Calculated properties

According to MS2, Cs10AgAuO4Te2 (I4/mmm) (remark: doubtful: it includes the strain energy of another functional's geometry) has an energy of mixing ΔE_mix (reference states: Cs5AgO2Te and Cs5AuO2Te, both in space group P4/mmm) of 0.189 meV per atom.